Q: What does HSE06 on r²SCAN geometries give for an O atom (neighbours Zn at 1.93 Å (which has 4 O), Zn at 2.09 Å (4 O), In at 2.14 Å (5 O), In at 2.17 Å (5 O); 2.39 Å from the defect) at interstitial H (charge 0; as H on metal; nearest metals Zn at 1.7 Å, Zn at 2.3 Å, Zn at 2.9 Å, Ga at 3.1 Å and In at 3.4 Å) in low-density a-InGaZnO4 (ρ = 5.24 g/cm³) (remark: a learned potential made the glass; this form is never the stable one in HSE06)?
A: The isotropic hyperfine interaction constant of the ¹⁷O nucleus is -40.2 MHz, the smallest-magnitude principal value of the ¹⁷O hyperfine tensor is -23.7 MHz, the intermediate-magnitude principal value of the ¹⁷O hyperfine tensor is -23.9 MHz and the largest-magnitude ¹⁷O A-tensor principal component is -73.0 MHz.

Q: What does LC-ωPBE-D3(BJ)/SMD//B3LYP-D4 with no outer waters give for the aqueous conversion of [Cu(SO4)(H2O)5] (octahedral, doublet, ligand bound by 1 sulfuryl O) to [Cu(SO4)(H2O)3] (square pyramidal, doublet, ligand bound by 2 sulfuryl O) (balanced by liquid water; ligand, in any protonation state: sulfate) (remark: not checked against measurements)?
A: The ΔG⦵ at 25 °C is -10.9 kJ/mol.

Task: estimate the DFT-r2SCAN result for fcc Rh Σ5 (001) twist grain boundary containing Al (one solute per 0.72 nm² of GB, occupying the most loosely packed Rh site) (remark: this method missed its lab check).
Answer: segregation energy from substitutional solution in bulk rhodium (negative when the solute is bound) 0.02 eV

Q: What does PBE0-D3(BJ)/SMD//B3LYP-D4 give for the attack of NH3(aq) that breaks the Si–N bond of Si(NH2)3-N(SiH3)2 (a cluster representing silicon nitride) (3 extra explicit H2O, [etchant] = 1 M, associative pathway) (remark: this method missed its lab check; ωB97M-V's Si-N barriers are far below those from measured etch rates)?
A: The Δ‡G at 25 °C (greatest increase from the reactants or any preceding local minimum) is 113.6 kJ/mol and the log10 of the pseudo-first-order Eyring rate constant per bond in s⁻¹ at 25 °C and 1 mol/L etchant is -7.1.

Q: What does LAK on r²SCAN geometries give for an O atom (bonded to 3 In and 1 Zn; 3.76 Å from the defect) at an O vacancy (charge +2; the missing O was bonded to 2 In and 1 Zn; nearest metals In at 1.9 Å, Zn at 2.0 Å, In at 2.2 Å, In at 3.0 Å and In at 3.2 Å) in amorphous InZnO_x (In/Zn = 5/1) (remark: such values missed their lab check; a learned potential made the glass; the structure isn't a minimum in HSE06)?
A: The C_Q(¹⁷O) is 1.67 MHz.

Task: estimate the rev-vdW-DF2 result for Rh(CH3CH(CH2)CH3)F2* on Al–Rh-terminated RhAl(110) (remark: this method missed its lab check).
Answer: ΔE_form (ref. Rh(s), CH4(g), HF(g), H2(g)) 1.71 eV

Task: estimate the HSE06 ΔSCF on r²SCAN+rVV10 geometries result for an In atom (in C2H6In; bonded to 2 C, and to Cl of the surface) of reacted InMe3 (split into C2H6ClIn (with Cl from the slab, with no bond to the surface) and CH3 (on Si)) on Cl–Si(100)(2×1) with one Si–Cl bond per dimer atom (adsorption density 0.85 nm⁻²) (remark: not checked against measurements; other products may be lower).
Answer: In 3d5/2 BE shift (ref. In with 3 C neighbors in InMe3 gas) -0.06 eV

Task: estimate the PBEsol on HSE06 geometries result for interstitial hydrogen neighboring the silicon vacancy in 3C-SiC (#216) (3C polytype, charge 0, spin 3/2, about C3v symmetry, nucleus: Si with 4 C at 1.85 to 1.90 Å, 1.85 Å from the atom with the most spin, mean of 3 alike) (remark: a state with opposed spins is lower; not HSE06's ground state; the isotropic part lacks core polarization).
Answer: Fermi-contact hyperfine coupling a for silicon-29 8.39 MHz and b(²⁹Si) (A∥ = a + 2b) 0.07 MHz

Task: estimate the B2GP-PLYP-D3(BJ)//ωB97X-D3(BJ) result for F atom elimination upon electron attachment to isolated CF3CH2OCF2CHF2 yielding CHF2CFOCH2CF3⁻ as fragments held weakly together (parent molecule: 1,1,2,2-tetrafluoroethyl 2,2,2-trifluoroethyl ether) (remark: not checked against measurements).
Answer: thermochemical threshold Eth(0 K) 1.80 eV

Task: estimate the rev-vdW-DF2 result for TiI(ads) → Ti(ads) + I(ads) on mixed Si/Ti-terminated Ti5Si3(0001) (remark: this method missed its lab check; the saddle has no imaginary mode on a rigid slab).
Answer: barrier height from the adsorbed reactant to the transition state 0.10 eV

Q: What does ωB97M(2) with measured sublimation enthalpies give for the reaction MoCl4(g) + 2 CH3OH(g) → Mo(s) + 2 HCHO(g) + 4 HCl(g) (remark: the same calculation in ωB97M-V missed its lab check)?
A: The enthalpy of reaction at 298 K is 1.61 eV.

Q: What does r²SCAN+rVV10 give for CF4 adsorbed on hydroxylated monoclinic HfO2(-111), with 2.3 terminal OH, 2.3 bridging OH and 2.3 H2O per nm² (coverage 0.76 per nm², intact)?
A: The distortion energy of the surface on adsorption is 0.01 eV, the adsorbate contribution to the deformation energy is 0.02 eV, the interaction energy between the deformed adsorbate and the deformed surface is -0.37 eV, the E_ads,nl (nonlocal dispersion part of the adsorption energy) is -0.23 eV, the ΔZPVE upon adsorption is 0.01 eV and the largest harmonic wavenumber of the adsorbed species is 1274 cm^-1.

Task: estimate the PBE0-D3(BJ)/SMD//B3LYP-D4 with 12 explicit outer waters result for [Co(H2O)6]²⁺ + C3H10N2 = [Co(C3H10N2)(H2O)4]²⁺ + 2 H2O (aqueous) (ligand, in any protonation state: 1,3-diaminopropane) (remark: the same calculation in ωB97M-V/SMD missed its lab check; the method's mean absolute error on like measurements is 2.2 log units).
Answer: log₁₀ K_bind (25 °C) 10.7

Q: What does rev-vdW-DF2 on r²SCAN+rVV10 geometries give for one Ne atom in H-free amorphous silicon oxycarbide with 9 at.% C (Si42C10O64 model) (diffusion bottleneck of a single cell, in an Si9O9 ring, centered 2.44 Å from the closest atom of the guest-free glass, closest contact d(Ne–O) = 2.49 Å) (remark: not checked against measurements; the glass is a bond-switching model)?
A: The permeation energy barrier ΔE_perm (top of the easiest pathway through the glass, with the free gas as zero) is 0.16 eV and the activation energy for diffusion, from the most stable site to the top of the easiest path through the glass is 0.26 eV.

Q: What does PBE0-D3(BJ) on r²SCAN+rVV10 geometries give for the reaction Y-O + HF → Y-F + H-O of one molecule with one Y-O bond in amorphous Y2Si2O7 (lowest found in a search over such bonds) (remark: the same calculation in r2SCAN+rVV10 missed its lab check on reaction energies; a learned potential made the glass; the search is unsure in glasses with a metal; the attacked bond doesn't fully break)?
A: The ΔE_rxn (vs. free molecule + empty glass, negative = favourable) is -2.23 eV.

Task: estimate the r²SCAN+rVV10 result for tetrakis(dimethylamido)hafnium adsorbed on a full inhibitor layer of benzotriazole (bound by benzotriazole + OH* → C6H4N3* + H2O; 2.1 per nm²) on amorphous SiO2 with 4.1 OH/nm² (surface cell area 1.45 nm²) (remark: one patch of a glass that a learned potential made; the slab has a lower form).
Answer: d(H_mol···N_inh), shortest 2.53 Å, height of the precursor Hf atom above the topmost heavy atom of the undisturbed layer 0.5 Å and net molecular charge in the adsorbed state (Bader partitioning) 0.02 e

Task: estimate the DFT-r2SCAN result for an excess oxygen atom in a-WN (lowest-energy site, averaged over cells) (remark: a learned potential made the glass).
Answer: distance from O to the nearest host atom 2.02 Å and coordination number of O 3.7

Q: What does RPBE give for adsorbed OH on clean NiAl(110) (intact molecule, surface coverage 1.08 nm^-2)?
A: The shortest O(adsorbate)-Al(surface) bond length is 1.97 Å.

Q: What does r²SCAN-D4//ωB97X-D3(BJ) give for the gas-phase reaction CH3CH2SH + cyclo[OSiH2OSiH2OSiH2OSiH2] → CH3CH2SSiH2OSiH2OSiH2OSiH2OH (second reactant: a molecular model of a siloxane ring of four Si; surface modeled: silica) (remark: not checked against measurements)?
A: The enthalpy change from reactants to products at 298 K is 34.4 kJ/mol.

Task: estimate the scalar-relativistic LDA result for an isolated Mg⁰–Mn⁰ atom pair (lowest-energy state found, classical scattering from the repulsive branch, as a function of c.m. collision energy) (remark: not checked against measurements).
Answer: cross section for momentum transfer at an energy of 100 eV 2.89 Å², cross section for momentum transfer at an energy of 300 eV 1.62 Å², cross section for momentum transfer at an energy of 1000 eV 0.739 Å² and cross section for momentum transfer at an energy of 3000 eV 0.339 Å²

Task: estimate the harmonic transition-state theory on r²SCAN+rVV10//rev-vdW-DF2 result for the reaction SiBr2Cl* → SiBrCl* + Br* on Si-terminated tetragonal MoSi2(112) (remark: the same calculation in rev-vdW-DF2 missed its lab check on barriers).
Answer: log10 k_fwd (s⁻¹) at 200 °C 10.6, log10 k_fwd (s⁻¹) at 300 °C 10.9, log10 k_fwd (s⁻¹) at 400 °C 11.1 and log10 of the reverse rate constant in s⁻¹ at 300 °C, per site at unit coverages 7.0

Task: estimate the r²SCAN+rVV10//rev-vdW-DF2 result for the reaction CH2NH2* → CHNH2* + H* on Al-terminated Al3Ti(110) (remark: the same calculation in rev-vdW-DF2 missed its lab check).
Answer: barrier height from the adsorbed reactant to the transition state 1.06 eV

Q: What does DFT-r2SCAN give for a palladium dopant on a cobalt site in CoSi (#198) (remark: not checked against measurements)?
A: The formation energy relative to the most stable Pd site in the extreme Co-rich limit, where a native defect has zero formation energy is 0.27 eV, the formation energy relative to the most stable Pd site in the extreme Si-rich limit, where a native defect has zero formation energy is 0.00 eV and the ΔEf relative to the most stable Pd site (midpoint chemical potentials) is 0.00 eV.

Task: estimate the LAK ΔSCF on r²SCAN geometries result for a Zn atom (neighbours O at 1.85, 1.94, 1.99 and 2.28 Å; nearest metal Zn at 2.78 Å; 2.86 Å from the defect) at an O vacancy (charge +2; the missing O was bonded to 1 In, 1 Ga and 2 Zn; nearest metals Zn at 2.6 Å, Zn at 2.9 Å, Ga at 3.1 Å, In at 3.1 Å and In at 3.4 Å) in amorphous mixed oxide of indium, gallium and zinc in the atomic proportions 3:1:2 (remark: not checked against measurements; a learned potential made the glass; includes a lasting rearrangement of the glass; without the cell's charged background, about 0.2 eV higher per unit of positive charge).
Answer: EB(Zn 2p) − ⟨EB(Zn 2p, defect-free film)⟩ 0.51 eV

Q: What does r²SCAN on r²SCAN+rVV10 geometries give for an Al atom (in C2H5Al; bonded to C, and to 3 O of the surface) of reacted AlEt3 (split into C2H5Al (on O) and 2 × C2H5 (on Al)) on clean α-Al2O3(0001) surface (adsorption density 0.73 nm⁻²) (remark: other products may be lower)?
A: The Al Bader charge (ground state) is 2.38 e, the atoms-in-molecules (AIM) charge on Al with the core vacancy present and its charge counted is 2.60 e and the change in adsorbate Bader electron population from the ground state to the core-hole state (overestimates electron transfer) is 0.30.

Q: What does transition-state theory on rev-vdW-DF2//r²SCAN+rVV10 give for the reaction [C2H5O]* + RuCp2 → C5H5* + [C2H5O]Ru(C5H5) (RuCp2 = bis(cyclopentadienyl)ruthenium) at a full inhibitor layer of ethanol (bound by EtOH → C2H5O* + ½ H2; 6.7 per nm²), less one molecule per cell, on clean (100) surface of TiN (10 Pa gas pressure, 1.78 nm² cell) (remark: not checked against measurements; a lower path may exist; from a constrained structure, not a true saddle; its electronic state is in doubt; the final products' energy is unknown; with estimated vibrations)?
A: The log10 of the site-normalised net rate (s⁻¹) at 150 °C, parallel reactions not considered is -49.8, the log10 of the site-normalised net rate (s⁻¹) at 250 °C, parallel reactions not considered is -40.2 and the log10 of the site-normalised net rate (s⁻¹) at 350 °C, parallel reactions not considered is -33.7.

Q: What does r²SCAN+rVV10 give for HfCl4/WC(0001) (W-terminated, clean) (intact molecule, surface coverage 1.14 nm^-2) (remark: partly dissociated, with a bond stretched by over 18%; at best metastable, as a reacted form is lower in r2SCAN+rVV10)?
A: The shortest Hf(adsorbate)-W(surface) bond length is 2.83 Å, the shortest Cl(adsorbate)-W(surface) bond length is 2.56 Å and the largest Δd(Hf-Cl) on adsorption is 0.516 Å.

Q: What does rev-vdW-DF2 give for pyridine adsorbed on bare β-Mo2N(001) (coverage 0.69 per nm², intact) (remark: the same calculation in r2SCAN+rVV10 missed its lab check; the surface is metastable, as it has a lower form)?
A: The adsorption energy (negative if bound) is -2.72 eV.

Q: What does r²SCAN+rVV10 give for the reaction Cu* + Hacnac(g) → Cu(acnac)* + H* (on O) (acnac = 4-iminopent-2-en-2-olate) at a top Cu atom (originally bonded to 1 O) on adsorbate-free Cu2O(111) (1.24 nm² supercell) (remark: not checked against measurements; its electronic state is in doubt)?
A: The reaction energy of the ligand uptake step is -1.55 eV.

Task: estimate the DFT-HSE06 result for an intact N2 molecule in the interstitial space of amorphous In–Ga–Zn oxide (In/Ga/Zn = 5/1/6) (at a site next to a void, relaxing in charge state 0 to molecular N2 with one N not bonded to any metal and the other bonded to Zn at 2.32 Å, Fermi level at the CBM, relative to N2 gas) (remark: a learned potential made the glass; not checked against measurements; without dispersion; one site in one model).
Answer: formation energy in charge state 0 1.60 eV

Q: What does ωB97M-V//ωB97X-D3(BJ) give for the gas-phase dissociation CuH(hfac) → Cu(hfac) + H (hfac: hexafluoroacetylacetonato) (remark: not checked against measurements; the double hybrid and the other functionals disagree)?
A: The BDE at 0 K is 1.72 eV.

Q: What does HISS give for N on Si's site in beta-Si3N4 (P63/m) (net spin 1 μB at charge 0 and 0 μB at charge -1, in a metastable form at charge 0) (remark: such barriers missed their lab check, and real ones can be far lower)?
A: The Marcus barrier for hole capture in charge state -1 is 0.39 eV.